First-principles data

With HSE, we obtain for C-substituted o-ZrO2 (Pca2₁, polar) with C on 1.56% of anion sites and compensating vacancies on 1.56% of O sites (stress-free, Zr32CO62 cell) (remark: not checked against measurements) a calculated band gap (counting any defect levels) of 3.71 eV.